First-principles data

With r2SCAN, we obtain for LaAsN2 (P21/c) a K_0 of 97 GPa.
With HSE06, we obtain for Ba4MgZnTe2O12 (R-3m) a calculated band gap with SOC of 3.27 eV.
Calculations on Mn8Fe8Si15 (P1) (no spin) with r2SCAN yield a mean atomic volume of 11.1 Å^3/atom.
With r2SCAN+rVV10, we obtain for CsTh2Ga5 (R-3m) a calculated density of 7.18 g/cm^3, a formation energy with respect to competing phases of 34 meV per atom, a cohesive energy of 4.16 eV per atom and a density of states at the Fermi level of 0.28 per eV per atom.